## HNMe2 adsorbed on bare monoclinic ZrO2(001), associative (non-dissociative) adsorption at 0.93 nm⁻²
rev-vdW-DF2//r2SCAN+rVV10 results
remark: the surface is metastable, as it has a lower form
adsorption energy, negative when adsorption is favourable: -1.44 eV

## MoF5 adsorbed on O-precovered Mo(110) with 10.7 O atoms per nm², simulation cell of 1.12 nm² in the surface plane
r2SCAN+rVV10//rev-vdW-DF2 results
remark: the same calculation in rev-vdW-DF2 missed its lab check on clean surfaces; the layer rearranges into a higher form than its reference, and a lower one may exist; an adsorbed state may be short-lived; it may split as it lands; the layer has a lower arrangement that the search missed
surface binding energy of the adsorbate, E_b (negative if bound): -2.28 eV
coverage-induced change in adsorption energy from the clean surface (positive if weaker): 2.24 eV

## O3 adsorption on clean P4_2/mnm GeO2(110), associative (non-dissociative) adsorption at 0.93 nm⁻²
HSE06-D3//r2SCAN+rVV10 results
remark: depends on the slab's thickness
adsorption energy, negative when adsorption is favourable: -0.43 eV

## IrF6 adsorbed on Ir(100)
rev-vdW-DF2 results
remark: this method missed its lab check
surface binding energy of the adsorbate, E_b (negative if bound): -2.39 eV
formation energy relative to Ir(s), HF(g) and H2(g): 3.60 eV

## O3/Cl-covered GaN(0001), 3 Cl per 4 top Ga, associative (non-dissociative) adsorption at 0.95 nm⁻²
ωB97M-V//r2SCAN+rVV10 results
remark: not checked against measurements; distant slab atoms move, so it may depend on the cell's size; the slab has an unscreened polarization field; at best metastable, as a reacted form is lower in r2SCAN+rVV10
adsorption energy, negative when adsorption is favourable: 0.09 eV

## ZrCl4 adsorbed on AlN(10-10), with one NH2 on each top Al and one H on each top N, coverage 1.08 per nm², intact
r2SCAN+rVV10 results
remark: not checked against measurements
adsorption energy, negative when adsorption is favourable: -2.15 eV

## SiH3(NiPr2) on θ = 0.5 ML O (threefold hollows, 2×1) on W(110), associative (non-dissociative) adsorption at 0.88 nm⁻²
rev-vdW-DF2 results
remark: not checked against measurements; at best metastable, as a reacted form is lower in r2SCAN+rVV10
adsorption energy, negative when adsorption is favourable: -1.01 eV

## MoCl5 adsorbed on a free monolayer of WS2, coverage 0.72 per nm², intact
rev-vdW-DF2//r2SCAN+rVV10 results
remark: not checked against measurements; the gap nearly closes, so it's sensitive to the cell and method
adsorption energy, negative when adsorption is favourable: -0.48 eV

## Me2NH/TaC(100) (clean surface), associative (non-dissociative) adsorption at 0.78 nm⁻²
r2SCAN+rVV10 results
remark: this method missed its lab check
adsorption energy, negative when adsorption is favourable: -1.42 eV

## AlI3 on Al/Sc-terminated Al3Sc(111) with 16.4 preadsorbed Al atoms/nm², simulation cell of 1.16 nm² in the surface plane
RPBE//rev-vdW-DF2 results
remark: the same calculation in rev-vdW-DF2 missed its lab check on clean surfaces; the surface itself rearranges; the layer rearranges into a lower form than its reference; an adsorbed state may be short-lived
surface binding energy of the adsorbate, E_b (negative if bound): -1.36 eV
coverage-induced change in adsorption energy from the clean surface (positive if weaker): -0.09 eV

## AlH2(hfac) adsorbed on Al/Cu-terminated θ-CuAl2(101), hfac: hexafluoroacetylacetonate
optB88-vdW//rev-vdW-DF2 results
remark: the same calculation in rev-vdW-DF2 missed its lab check
surface binding energy of the adsorbate, E_b (negative if bound): -2.17 eV
formation energy relative to Al(s), H2O(g), CH4(g), HF(g) and H2(g): 6.14 eV

## CH3CH(CH3)OH adsorbed on Ru(0001) precovered with 1.3 hfac per nm², 1.59 nm² cell, hfac: hexafluoroacetylacetonate
optB88-vdW//rev-vdW-DF2 results
remark: the same calculation in rev-vdW-DF2 missed its lab check on clean surfaces
surface binding energy of the adsorbate, E_b (negative if bound): -1.57 eV

## surface-bound Cl atom on Al-terminated NiAl(100)
RPBE//rev-vdW-DF2 results
remark: the same calculation in rev-vdW-DF2 missed its lab check
surface binding energy of the adsorbate, E_b (negative if bound): -3.88 eV
formation energy relative to HCl(g) and H2(g): -1.68 eV

## SiH2I2/NbSi2(10-12) (Si termination, CH3O precoverage 7.8 nm⁻²), simulation cell of 1.53 nm² in the surface plane
r2SCAN+rVV10//rev-vdW-DF2 results
remark: the same calculation in rev-vdW-DF2 missed its lab check on clean surfaces; the surface itself rearranges; it may split as it lands
surface binding energy of the adsorbate, E_b (negative if bound): -0.40 eV

## pyrrole adsorbed on bare monoclinic HfO2(-111), associative (non-dissociative) adsorption at 0.76 nm⁻²
RPBE-D3//r2SCAN+rVV10 results
adsorption energy, negative when adsorption is favourable: -1.06 eV

## AlCl3 adsorbed on Al-terminated RuAl(100) precovered with 1.9 chd per nm², 1.61 nm² cell, chd: 1,3-cyclohexadiene
optB88-vdW//rev-vdW-DF2 results
remark: the same calculation in rev-vdW-DF2 missed its lab check on clean surfaces
surface binding energy of the adsorbate, E_b (negative if bound): -2.76 eV